DFT results

PBEsol ΔSCF on r2SCAN+rVV10 geometries run on bare monoclinic HfO2(-111), C atom (bonded to 3 H and Al, and to Hf of the surface) of intact adsorbed AlMe2(OiPr), coverage 0.76 per nm² (remark: not checked against measurements) finished: core-level C 1s binding-energy shift (relative to C bonded to 3 H and Al in gaseous AlMe2(OiPr)) = -0.81 eV
HSE06 ΔSCF on r2SCAN+rVV10 geometries run on dried amorphous SiO2 substrate with exposed, strained silicon sites and 1.4 × 10¹⁴ free OH groups per cm², C atom (in C5HF6O2; bonded to O and 2 C; one of 2 alike) of reacted hexafluoroacetylacetone (enol) (split into C5HF6O2 (on Si) and H (on O)), coverage 0.69 × 10¹⁴ cm⁻² (remark: not checked against measurements; one small patch, and a learned potential made the glass; the surface is metastable, as it has a lower form; other products may be lower) finished: core-level C 1s binding-energy shift (relative to C bonded to O and 2 C in gaseous Hhfac, a mean over 2 such atoms) = -0.52 eV